First-principles data

r²SCAN run on N_O in a-InGaZnO₄, charge -1, as a nitride ion, with N bonded to Ga at 1.85 Å, Zn at 2.00 Å, Zn at 2.06 Å, In at 2.12 Å (remark: a learned potential made the glass) finished: highest harmonic wavenumber of the defect's atoms, with the host held = 696 cm-1, Bader charge of that N = -1.56 e
transition-state theory on ωB97M-V//r2SCAN+rVV10 run on amorphous SiO2 with 4.1 OH per nm², reaction Mo(cht)(CO)3 → Mo(cht)(CO)2* + CO (Mo(cht)(CO)3 = tricarbonyl(cycloheptatriene)molybdenum) at a full inhibitor layer of (dimethylamino)trimethylsilane (bound by SiMe3(NMe2) + H* → SiC3H9* + C2H7N; 2.8 per nm²), less one molecule per cell,, 1.45 nm² cell, gas at 10 Pa (remark: not checked against measurements; from a constrained structure, not a true saddle; one patch of a glass that a learned potential made; the slab has a lower form; with estimated vibrations) finished: Arrhenius activation energy of the reaction from the adsorbed state (250 °C) = 1.82 eV, log10 of the rate constant of the reaction from the adsorbed state in s⁻¹ (250 °C) = -4.7, log10 of the reverse rate constant in s⁻¹ (250 °C) = 5.0, log10 of the reaction probability per collision (250 °C) = -15.8